DFT results

ZrSiSe(001) (P4/nmm) grown on Bi12SiO20(100) (I23) | r²SCAN+rVV10 (remark: this method failed a lab check: work of separation) | work of separation (WoS) 0.39 J m⁻²
PbS(100) (Fm-3m) grown on GaAs(110) (F-43m) | r²SCAN+rVV10 | work of separation (WoS) 0.39 J m⁻² | minimum interfacial distance 2.39 Å | interfacial dipole -0.87 eV